| compound | space group | theory | remark | top zone-centre optical mode [1/cm] |
|---|---|---|---|---|
| YSc₂N₃ | P3̄m1 | PET-OMat-S (machine-learned potential) | without LO-TO splitting | 606 |
| Ti2N2O | Cmc21 | MACE-MPA-0 (machine-learned potential) | without LO-TO splitting | 743 |
| Si₅C₂Ge₃ | I4̄m2 | MACE-MPA-0 (machine-learned potential) | doubtful: it relaxed to a cell whose proportions differ from the given one's by over 8%; without LO-TO splitting | 609 |
| SrPbCuO₃ | Imm2 | MACE-MPA-0 (machine-learned potential) | without LO-TO splitting | 470 |